| formula | case | theory | remark | ΦBn [eV] | SBH for holes [eV] |
|---|---|---|---|---|---|
| platinum atom replacing gold at the interface between Au(001) and the InP(001) substrate | 1.43·10¹⁴ at./cm² | r²SCAN | an idealized interface; this method failed its lab check on Si and Ge | 0.40 | 0.63 |